Simulation summary

At the r2SCAN level, Na₂H₈AsPO₁₀ (Pm) (pressure: 6 GPa) shows a mean electron effective mass of 0.67 electron masses. At the PBEsol+D3(BJ) level, Sn₂CSiO₈ (C2) (+3% biaxial strain parallel to (100)) shows a mean electron effective mass of 0.70 electron masses. According to r2SCAN, KNaAl₂Te₄ (I422) has a mean electron effective mass of 0.34 electron masses. According to PBEsol, ordered ZnS₀.₆₂₅Se₀.₃₇₅ (P3m1) (+2% biaxial strain parallel to (0001)) has a mean electron effective mass of 0.14 electron masses. At the PBEsol level, ScBiAl2O6 (R3) shows a mean electron effective mass of 0.58 electron masses. According to GFN1-xTB (tight binding), InB₃N₄ (P-43m) has a mean electron effective mass of 0.65 electron masses. At the revPBE level, PbSrTi₂O₆ (P4/mmm) (pressure: 10 GPa) (remark: doubtful) shows a mean electron effective mass of 0.61 electron masses. At the PBE level, SrPbHfTiO₆ (Pmmm) shows a mean electron effective mass of 0.77 electron masses. At the GLLB-SC level, TiSiC₂ (P3m1) (pressure: 3 GPa) (remark: doubtful) shows a mean electron effective mass of 1.04 electron masses. According to PBEsol, LiGaSiO₄ (C2/m) (pressure: 12 GPa) has a mean electron effective mass of 0.43 electron masses. According to GLLB-SC, HfSiC₂ (P6₃mc) has a mean electron effective mass of 0.60 electron masses. According to PBEsol+D3(BJ), Al₄TeSe₂S (P3m1) has a mean electron effective mass of 0.44 electron masses. At the mBJ level, AlB2N2P (Amm2) shows a mean electron effective mass of 0.51 electron masses. According to rev-vdW-DF2, WMoSe₂Te₂ (P3m1) (remark: doubtful: the k-points may have missed a band edge, or a crossing of bands) has a mean electron effective mass of 0.53 electron masses. According to r2SCAN, GaYN2 (Cm) has a mean electron effective mass of 0.30 electron masses. At the PBEsol level, LiAgCl2 (R-3m) shows a mean electron effective mass of 0.37 electron masses.